Computed values

amorphous SiO2 with 4.1 OH/nm², band of the bend of OH bonded to Si (the 2nd highest in wavenumber of 3 such; one mode per cell) at the reacting site before the step O-H* + SiH3(NiPr2) → O-SiH3* + HNiPr2, supercell cross-section 1.5 nm² by rev-vdW-DF2 (remark: such values missed their lab check in r2SCAN+rVV10; one small patch, and a learned potential made the glass) -> harmonic wavenumber 913 cm-1
Si(100)-(2×1):H with one H bonded to each Si of every dimer, band of the Si-H stretch of SiH bonded to three Si (one mode per cell) at the reacting site before the step Si-H* + Si(nPr)(OMe)3 → Si-Si(nPr)(OMe)2* + MeOH, supercell cross-section 1.2 nm² by r2SCAN+rVV10 -> harmonic wavenumber 2156 cm-1, anharmonic wavenumber (Morse estimate) 2075 cm-1, harmonic wavenumber with D in place of H 1551 cm-1
AlN(10-10) surface with each top-layer Al capped by one NH2 and each top-layer N by one H, band of the Al-N stretch of NH2 bonded to Al and Hf (one mode per cell) at the reacting site after the step N-H* + HfCl4 → N-HfCl3* + HCl, supercell cross-section 0.9 nm² by PBEsol (remark: the product may have lower forms; less sure, as it couples to atoms that were held) -> harmonic wavenumber 609 cm-1
NH2/NH-terminated β-Si3N4(0001) (6.0 NH2 nm⁻², 6.0 NH nm⁻²), band of the rock of CH3 bonded to N (mixed with the antisymmetric N-C stretch of CH3 bonded to N; the 2nd highest in wavenumber of 3 such; 10 modes per cell) at the reacting site after the step N-H* + Hf(NMe2)4 → N-Hf(NMe2)3* + HNMe2, supercell cross-section 1.5 nm² by r2SCAN+rVV10 (remark: such values missed their lab check in r2SCAN+rVV10; the product may have lower forms) -> harmonic wavenumber (intensity-weighted mean) 1119 cm-1, harmonic wavenumber with D in place of H 903 cm-1
HfSiO4 (space group I41/amd), P on Si's site next to interstitial H, charge -2, C1 symmetry, local vibrational mode: the highest of 2, mainly a stretch of Si-H by r²SCAN (remark: the structure may be metastable in r2SCAN; rough, as the stretch pulls hard on its neighbours) -> harmonic wavenumber 2059 cm-1, harmonic wavenumber (D in place of the defect's H) 1480 cm-1
gaseous GaHCl, name: chlorohydridogallium by ωB97X-D3(BJ) -> harmonic wavenumber (mode 1 of 3 in ascending order) 407 cm-1, harmonic wavenumber (mode 2 of 3 in ascending order) 540 cm-1, harmonic wavenumber (mode 3 of 3 in ascending order) 1808 cm-1
hydroxylated α-Al2O3(0001) with a bridging OH density of 15.3 nm⁻², band of the bend of OH bonded to two Al (the 2nd highest in wavenumber of 4 such; 2 modes per cell) at the reacting site before the step O-H* + O-MoF5* → (O)2MoF4* + HF (earlier: MoF6 binds at O-H and loses F as HF), supercell cross-section 1.4 nm² by PBEsol (remark: such values missed their lab check in r2SCAN+rVV10) -> harmonic wavenumber (intensity-weighted mean) 832 cm-1
4H-carborundum (space group P63mc, no. 186), carbon self-interstitial complexed with interstitial hydrogen, 4H polytype, charge +1, Cs symmetry, local vibrational mode: the 4th highest of 6, a bend or wag of H across its bond to C by r²SCAN -> harmonic wavenumber 1179 cm-1, harmonic wavenumber (¹³C in place of ¹²C at the defect's C) 1178 cm-1
gaseous Rh(N2)⁺, triplet, cation of: (dinitrogen)rhodium by ωB97X-D3(BJ) -> harmonic wavenumber (mode 1 of 4 in ascending order) 224 cm-1, harmonic wavenumber (mode 2 of 4 in ascending order) 225 cm-1, harmonic wavenumber (mode 3 of 4 in ascending order) 245 cm-1, harmonic wavenumber (mode 4 of 4 in ascending order) 2497 cm-1
baddeleyite-type hafnium(IV) oxide, substitutional silicon impurity at the hafnium site complexed with interstitial nitrogen, charge +2, C1 symmetry, local vibrational mode: the 3rd highest of 4, mainly a stretch of O-Si by PBEsol at r2SCAN's lattice (remark: its lab check passed, but had no case like this) -> harmonic wavenumber 935 cm-1